Computed values

Compound & Symmetry & Case & Functional & Remark & Result \\
\hline
CoAl & No. 221 & under uniaxial tension along [221], all other stress components relaxed & RPBE & not checked against measurements; in r2SCAN an instability sets in before the peak & engineering strain corresponding to the ideal tensile strength 22.5 % \\
CdTe & No. 216 & under uniaxial tension along [221], all other stress components relaxed & r2SCAN meta-GGA & not checked against measurements & engineering strain corresponding to the ideal tensile strength 20 % \\
TaC & No. 225 & under uniaxial tension along [111], all other stress components relaxed & DFT (PBEsol) & not checked against measurements; in r2SCAN an instability sets in before the peak & engineering strain corresponding to the ideal tensile strength 35 % \\
RhSi & No. 198 & B20 structure, uniaxial tension along [100] & RPBE & not checked against measurements & engineering strain corresponding to the ideal tensile strength 5.0 % \\
Ge$_{3}$N$_{4}$ & No. 176 & structure type β-Si$_{3}$N$_{4}$, tensile axis ∥ [0001], other σ$_{ij}$ = 0 & RPBE & not checked against measurements & engineering strain corresponding to the ideal tensile strength 22.5 % \\
CdS & No. 186 & WZ, [10$\bar{1}$0] tension, other σ$_{ij}$ = 0 & RPBE & not checked against measurements & engineering strain corresponding to the ideal tensile strength 15.7 % \\
SnS$_{2}$ & No. 164 & 1T, tensile strain along [10$\bar{1}$0] with all other stresses allowed to relax & optB88-vdW & not checked against measurements; in r2SCAN+rVV10 an instability sets in before the peak & engineering strain corresponding to the ideal tensile strength 17.5 % \\
Sb$_{2}$Te$_{3}$ & No. 166 & tetradymite structure, [10$\bar{1}$0] tension, transverse and shear stresses relaxed & rev-vdW-DF2 & not checked against measurements; in r2SCAN+rVV10 an instability sets in before the peak & engineering strain corresponding to the ideal tensile strength 25 % \\
RuSi & No. 221 & under uniaxial tension along [221], all other stress components relaxed & r2SCAN meta-GGA & not checked against measurements; in r2SCAN an instability sets in before the peak & engineering strain corresponding to the ideal tensile strength 22.5 % \\
Ni2Si & Pnma & Co2Si-type structure, axes b < a < c, in tension along [100], other stresses relaxed & r2SCAN meta-GGA & not checked against measurements & engineering strain corresponding to the ideal tensile strength 6.6 % \\
BN & No. 186 & WZ, [0001] tension, other σ$_{ij}$ = 0 & DFT (PBEsol) & not checked against measurements & engineering strain corresponding to the ideal tensile strength 10 % \\
ZrN & Fm-3m & in tension along [211], other stresses relaxed & r2SCAN meta-GGA & not checked against measurements & engineering strain corresponding to the ideal tensile strength 16 % \\
Co & No. 194 & under uniaxial tension along [10$\bar{1}$1], all other stress components relaxed & r2SCAN meta-GGA & not checked against measurements; this functional wrongly puts hcp cobalt above fcc, which may make its peak early & engineering strain corresponding to the ideal tensile strength 6.2 % \\
InP & No. 216 & ordered alloy with boron at a site fraction x = 1/8 on the indium sublattice, charge-neutral In$_{7}$BP$_{8}$ cell with F$\bar{4}$3m symmetry, under [111] uniaxial tensile stress, remaining stresses zero & DFT (PBEsol) & not checked against measurements; the structure may change to another form before the highest stress; earlier instabilities weren't tested & engineering strain corresponding to the ideal tensile strength 21.9 %; solute-induced relative change in the host's ideal strength in tension -14.7 % \\
TaAl3 & I4/mmm & D022 structure, in tension along [100], other stresses relaxed & r2SCAN meta-GGA & not checked against measurements; in r2SCAN an instability sets in before the peak & engineering strain corresponding to the ideal tensile strength 14.6 % \\
ZrB2 & P6/mmm & AlB2-type structure, in tension along [0001], other stresses relaxed & r2SCAN meta-GGA & not checked against measurements & engineering strain corresponding to the ideal tensile strength 30 % \\